* PtCoOSe (space group No. 160), under uniaxial strain of +2.25% in the [1-100] direction, other dimensions fixed: PBE (remark: doubtful) mean density of states in a window of roughly ±0.2 eV centred on E_F 0.444 states/eV per atom